DFT results

Q: What does r²SCAN+rVV10 give for CaTl2GeCl6 in R-3?
A: The energy separation between the two highest valence bands is 0.79 eV.

Q: What does r2SCAN give for La2O2S in P63/mmc?
A: The energy separation between the two highest valence bands is 0.00 eV.

Q: What does r²SCAN+rVV10 give for InNa2Cl5 in Cmcm?
A: The energy separation between the two highest valence bands is 0.11 eV.

Task: estimate the r²SCAN+rVV10 result for ZrRb3S3 in C2/m.
Answer: energy separation between the two highest valence bands 2.91 eV

Task: estimate the r²SCAN+rVV10 result for C4H10K2O12P4Zn2 in P-1.
Answer: energy separation between the two highest valence bands 0.00 eV

Task: estimate the r²SCAN+rVV10 result for Tl3OI in P63/mmc.
Answer: energy separation between the two highest valence bands 0.55 eV

Q: What does r2SCAN give for K5GaSn2 in P21/m?
A: The energy separation between the two highest valence bands is 0.00 eV.

Task: estimate the r²SCAN+rVV10 result for ZnBaS2 in Pnma.
Answer: energy separation between the two highest valence bands 0.00 eV

Q: What does r2SCAN give for WIn2Ba3O9 in P-3m1?
A: The energy separation between the two highest valence bands is 0.00 eV.

Q: What does r²SCAN+rVV10 give for CdRb2P2Se6 in P21/c?
A: The energy separation between the two highest valence bands is 0.04 eV.

Task: estimate the r²SCAN+rVV10 result for InZn2AgTe4 in I-42m.
Answer: energy separation between the two highest valence bands 0.00 eV

Task: estimate the r2SCAN result for OsSi4As4 in P1.
Answer: energy separation between the two highest valence bands 0.22 eV